Relaxed structures from a DFT study of the reaction Ru(hfac)2(CO)2* + H* → Ru(hfac)(CO)2* + Hhfac* on Ru(0001) precovered with 5.0 H per nm²

They can include metastable forms and reference structures, such as a clean host or a free molecule. Learned potentials proposed many of the starting structures, and made any amorphous part.

A slab (H8Ru100), relaxed in rev-vdW-DF2 with the first 50 atoms held:
108
Lattice="13.5531 0 0 -6.7765 11.7373 0 0 0 27.5" pbc="T T F"
Ru 0 1.565 6
Ru 2.711 1.565 6
Ru 5.421 1.565 6
Ru 8.132 1.565 6
Ru 10.842 1.565 6
Ru -1.355 3.912 6
Ru 1.355 3.912 6
Ru 4.066 3.912 6
Ru 6.777 3.912 6
Ru 9.487 3.912 6
Ru -2.711 6.26 6
Ru 0 6.26 6
Ru 2.711 6.26 6
Ru 5.421 6.26 6
Ru 8.132 6.26 6
Ru -4.066 8.607 6
Ru -1.355 8.607 6
Ru 1.355 8.607 6
Ru 4.066 8.607 6
Ru 6.776 8.607 6
Ru -5.421 10.955 6
Ru -2.711 10.955 6
Ru 0 10.955 6
Ru 2.711 10.955 6
Ru 5.421 10.955 6
Ru 1.355 0.782 8.138
Ru 4.066 0.782 8.138
Ru 6.777 0.782 8.138
Ru 9.487 0.782 8.138
Ru 12.198 0.782 8.138
Ru 0 3.13 8.138
Ru 2.711 3.13 8.138
Ru 5.421 3.13 8.138
Ru 8.132 3.13 8.138
Ru 10.843 3.13 8.138
Ru -1.355 5.477 8.138
Ru 1.355 5.477 8.138
Ru 4.066 5.477 8.138
Ru 6.777 5.477 8.138
Ru 9.487 5.477 8.138
Ru -2.711 7.825 8.138
Ru 0 7.825 8.138
Ru 2.711 7.825 8.138
Ru 5.421 7.825 8.138
Ru 8.132 7.825 8.138
Ru -4.066 10.172 8.138
Ru -1.355 10.172 8.138
Ru 1.355 10.172 8.138
Ru 4.066 10.172 8.138
Ru 6.777 10.172 8.138
Ru -0.002 1.568 10.267
Ru 2.709 1.566 10.265
Ru 5.421 1.564 10.273
Ru 8.133 1.563 10.269
Ru 10.844 1.567 10.266
Ru -1.354 3.91 10.268
Ru 1.351 3.909 10.267
Ru 4.063 3.911 10.258
Ru 6.779 3.912 10.265
Ru 9.491 3.909 10.269
Ru -2.707 6.258 10.265
Ru -0.004 6.259 10.262
Ru 2.705 6.258 10.267
Ru 5.42 6.261 10.255
Ru 8.136 6.26 10.259
Ru -4.066 8.606 10.269
Ru -1.354 8.606 10.274
Ru 1.353 8.608 10.267
Ru 4.065 8.609 10.268
Ru 6.776 8.608 10.264
Ru -5.421 10.958 10.263
Ru -2.71 10.954 10.266
Ru 0.001 10.956 10.275
Ru 2.709 10.958 10.265
Ru 5.42 10.961 10.264
Ru 1.355 0.777 12.325
Ru 9.49 0.785 12.326
Ru 12.201 0.777 12.329
Ru 0.004 3.131 12.332
Ru 2.708 3.126 12.325
Ru 10.845 3.128 12.33
Ru -1.353 5.476 12.326
Ru 9.527 5.459 12.35
Ru -0.008 7.827 12.328
Ru -1.342 10.165 12.333
Ru 1.349 10.178 12.328
Ru 4.054 10.205 12.35
Ru 6.778 10.215 12.347
Ru 4.041 0.765 12.354
Ru 6.798 0.756 12.362
Ru 5.404 3.128 12.384
Ru 8.171 3.105 12.356
Ru 4.051 5.447 12.374
Ru 1.333 5.463 12.351
Ru 6.783 5.463 12.41
Ru -2.674 7.815 12.357
Ru 2.681 7.839 12.386
Ru 5.421 7.842 12.413
Ru 8.151 7.828 12.421
Ru -4.048 10.209 12.352
H 5.388 1.547 13.406
H 6.784 3.896 13.416
H 2.656 6.244 13.416
H 5.415 6.242 13.417
H 8.159 6.245 13.42
H -4.037 8.635 13.411
H 6.783 8.646 13.422
H 4.028 8.653 13.421
